First-principles data

1. In₂Ga₂ZnCuO₈ [Pm]: r2SCAN largest spin moment on one atom 0.682 μB, energy of mixing from InGaZnO4 and InGaCuO4 in the R3m structure 7.030 meV/atom
2. RbH₄VO₂F₄ [C2/c]: r2SCAN-L largest spin moment on one atom 1.842 μB
3. Cu3Nb2O8 [P-1], (001) surface, 17.3 Å film: r2SCAN+D3(BJ) (remark: not the ground state) largest spin moment on one atom 0.682 μB
4. LN-type ZnTiO₃, molybdenum incorporated on the zinc sublattice (Mo(Zn)), 1 of 8 replaced: HSE06 (remark: doubtful: differences from other cells or methods may come from unequal k-meshes, smearings or other settings) largest spin moment on one atom 1.667 μB
5. K2MnH6 [Fm-3m]: rVV10 largest spin moment on one atom 3.014 μB
6. Rb₂MgMnF₆ [P4/mmm]: RS-DDH (remark: not the ground state) largest spin moment on one atom 4.664 μB
7. SrMn₂F₆ [P3̄1m]: PBEsol largest spin moment on one atom 4.351 μB
8. RbCuCl₃ [C2/c], neutral vacant chlorine site (Va(Cl)) (site 2 of 3), 40 atoms per supercell: PBEsol largest spin moment on one atom 0.504 μB